Calculated properties

We ran mBEEF on Rb2VBr5 (space group I4mm) (-1.6% uniaxial strain along [001]) (remark: doubtful: the average over energy may be far from the value at the Fermi level itself, and can even change the other way) and found that its DOS within ~0.2 eV of EF is 0.697 states/eV per atom.

We ran HSE06 on Ba2GaO3Br (space group P4/nmm) and found that its average electron effective mass is 0.38 m_0.

We ran MACE-MPA-0 (machine-learned potential) on Ru3Ni7 (space group C2/m) (remark: without LO-TO splitting) and found that its highest optical phonon frequency at Γ is 220 1/cm.

We ran HSE06 on YNiMn (space group Pmma) (remark: doubtful: it includes the strain energy of another functional's geometry) and found that its E_form is 0.65 eV per atom.

We ran HSE06 on Ni2OCl2 (space group I41/amd) and found that its theoretical Eg^dir is 3.309 eV.

We ran HSE12 on PuGe (space group Pnma) (+0.5% biaxial strain in the (100) plane) and found that its net magnetization is 2.91 μB per atom.

When LiRuO3 (space group P21/m) is calculated with SevenNet-0 (machine-learned potential), the VRH shear modulus G is 19.81 GPa, the polycrystalline Young's modulus (Hill) is 54.01 GPa, the ν_VRH is 0.363, the polycrystalline longitudinal sound velocity is 4.703 km s⁻¹, the polycrystalline transverse sound velocity is 2.179 km s⁻¹ and the Debye characteristic temperature from elastic data is 315.5 K.

When Cu9AuSn2 (space group P4/mmm) is calculated with r2SCAN (remark: without LO-TO splitting), the highest optical phonon frequency at Γ is 208 1/cm.

We ran r2SCAN on Bi2GaS4I (space group C2/m) and found that its E_form is -0.53 eV per atom.

We ran PBEsol on Cu2Te2Se (space group C2/m) (on the lattice of Ag2Te2Se) and found that its DOS within ~0.2 eV of EF is 0.671 states/eV per atom.

When C16H6S6 (space group C2/c) (at 3 GPa) is calculated with rVV10, the average electron effective mass is 2.13 m_0.

We ran PBEsol on NbTi2Si2C5 (space group P3m1) (remark: without LO-TO splitting) and found that its highest optical phonon frequency at Γ is 768 1/cm.